DFT (PBEsol) predicts that MgZn3O4 in Cm (-1.2% biaxial strain in the (100) plane) has a lowest q = 0 optical phonon frequency ν_opt (minus sign if imaginary) of 94.45 cm⁻¹.
WC predicts that an isolated sheet of NiO2 (biaxial in-plane strain ε = +1.5%) has a lowest q = 0 optical phonon frequency ν_opt (minus sign if imaginary) of 483.1 cm⁻¹.
DFT (PBE) gives MgZnSSe in P3m1, No. 156 (biaxially strained by +2% in the (0001) plane) a lowest q = 0 optical phonon frequency ν_opt (minus sign if imaginary) of 58.20 cm⁻¹.
DFT (r2SCAN) gives CdHgZnTe3 in P3m1 (-3.6% biaxial strain in the (0001) plane) a lowest q = 0 optical phonon frequency ν_opt (minus sign if imaginary) of 20.61 cm⁻¹.
MACE-MPA-0 (machine-learned potential) predicts that In3P2As in I-4m2 has a lowest q = 0 optical phonon frequency ν_opt (minus sign if imaginary) of 60.80 cm⁻¹.
DFT (LDA) gives an isolated sheet of PtS2 a lowest q = 0 optical phonon frequency ν_opt (minus sign if imaginary) of 298.6 cm⁻¹.
DFT (r2SCAN) gives rocksalt KF (biaxially strained by +1.6% in the (001) plane) a lowest q = 0 optical phonon frequency ν_opt (minus sign if imaginary) of 171.9 cm⁻¹.
DFT (PBEsol) gives lonsdaleite Ge a lowest q = 0 optical phonon frequency ν_opt (minus sign if imaginary) of 47.75 cm⁻¹.
PET-OMAD-S (machine-learned potential) gives δ-WC a lowest q = 0 optical phonon frequency ν_opt (minus sign if imaginary) of 626.7 cm⁻¹.
DFT (PBE) predicts that anatase-type ZrO2 has a lowest q = 0 optical phonon frequency ν_opt (minus sign if imaginary) of 120.1 cm⁻¹.
BLYP+D3(BJ) predicts that B4 ZnO has a lowest q = 0 optical phonon frequency ν_opt (minus sign if imaginary) of 108.4 cm⁻¹.
DFT (PBEsol) predicts that AgHF2 in R-3m, No. 166 has a lowest q = 0 optical phonon frequency ν_opt (minus sign if imaginary) of 107.1 cm⁻¹ and an ε_∞ (isotropic average) of 2.468.
SevenNet-0 (machine-learned potential) predicts that CaPd5 in P6/mmm, No. 191 (biaxially strained by -0.8% in the (0001) plane) has a lowest q = 0 optical phonon frequency ν_opt (minus sign if imaginary) of -32.77 cm⁻¹.
PET-MAD-S 1.6 (machine-learned potential) gives Cu2AuIn in F-43m, No. 216 a lowest q = 0 optical phonon frequency ν_opt (minus sign if imaginary) of 90.76 cm⁻¹.
DFT (PBE) predicts that Mg2TiSiO6 in R3, No. 146 (+2% axial strain in the [0001] direction) has a lowest q = 0 optical phonon frequency ν_opt (minus sign if imaginary) of 216.6 cm⁻¹.
DFT (PBEsol) gives ScPb2TaO6 in Amm2, No. 38 (+1% axial strain in the [001] direction) a lowest q = 0 optical phonon frequency ν_opt (minus sign if imaginary) of 46.40 cm⁻¹.
MACE-MPA-0 (machine-learned potential) gives ordered Hf0.25Zr0.75N in Cmmm, No. 65 a lowest q = 0 optical phonon frequency ν_opt (minus sign if imaginary) of 96.95 cm⁻¹.
DFT (PBEsol) gives ordered AlP0.75As0.25 in Amm2, No. 38 (+2.4% axial strain in the [010] direction) a lowest q = 0 optical phonon frequency ν_opt (minus sign if imaginary) of 84.64 cm⁻¹.
PET-OMat-S (machine-learned potential) predicts that Ge3Si5C4 in P3m1 has a lowest q = 0 optical phonon frequency ν_opt (minus sign if imaginary) of 23.87 cm⁻¹.
PET-OMAD-S (machine-learned potential) predicts that SbNbTe4 in Cmmm, No. 65 has a lowest q = 0 optical phonon frequency ν_opt (minus sign if imaginary) of -74.97 cm⁻¹.
rev-vdW-DF2 gives Zr2Ag in I4/mmm, No. 139 (at 1.5 GPa) a lowest q = 0 optical phonon frequency ν_opt (minus sign if imaginary) of 119.3 cm⁻¹.
SevenNet-l3i5 (machine-learned potential) predicts that Li4TiS3O in Cmc21 has a lowest q = 0 optical phonon frequency ν_opt (minus sign if imaginary) of 36.17 cm⁻¹.
DFT (PBEsol) predicts that CuAlO2 in P4mm, No. 99 has a lowest q = 0 optical phonon frequency ν_opt (minus sign if imaginary) of -327.0 cm⁻¹.
Stillinger-Weber (force field) gives ordered Cd0.25Hg0.75S in P3m1, No. 156 a lowest q = 0 optical phonon frequency ν_opt (minus sign if imaginary) of 40.89 cm⁻¹.